K₃B₆O₁₀Cl in R3m, No. 160 by r2SCANh, of the electrons alone, at long wavelengths => birefringence Δn 0.045, RI 1.541 [lab value: size of the birefringence 0.0464 (single crystal, at 1064 nm, minimum deviation)]
RhAs₂ in P2₁/c, No. 14 by ensemble Monte Carlo (on r2SCAN's valleys corrected by HSE06) => MC-simulated electron mobility μn along the applied field 26 cm2/V·s, electron ⟨E⟩ at 100 kV/cm 0.053 eV, average electron velocity over the first 50 nm at 100 kV/cm 0.15 10⁷ cm/s, electron vd (100 kV/cm) 0.16 10⁷ cm/s
chalcopyrite SnMgAs₂ in I-42d, No. 122 by perturbation theory (r2SCAN) => high-frequency dielectric constant used as input to AMSET 9.7
CuRh₃ in R-3m, No. 166 by DFT (r2SCAN) => magnetic moment 0.00 μ_B/atom